Simulation summary

formula, case, functional, remark, result
"SiO₂(101) (α-cristobalite, single SiOH: 4.9 nm⁻²)", "C atom (bonded to 2 H and 2 C; one of 3 alike) of intact adsorbed Y(EtCp)3, adsorbed at a surface density of 0.61 × 10¹⁴ per cm²", r²SCAN on r²SCAN+rVV10 geometries, -, Bader effective charge of carbon in the ground state 0.09 e; Bader charge of C with the core hole (hole charge included) -1.07 e; adsorbate's uptake of Bader electrons in response to core ionisation (overstates the charge transfer) 0.06; difference between the highest and lowest initial-state C 1s shifts of like atoms 0.14 eV
bare TiN(100), "C atom (bonded to H, 2 C and Mg; one of 6 alike) of intact adsorbed MgCp2, coverage 0.86 per nm²", r²SCAN on r²SCAN+rVV10 geometries, "partly dissociated, with a bond stretched by over 18%; the hole is probably overscreened in this small cell; a charge-transfer final state, so the main line may lie higher", Bader charge of C with the core hole (hole charge included) -1.31 e; adsorbate's uptake of Bader electrons in response to core ionisation (overstates the charge transfer) 0.66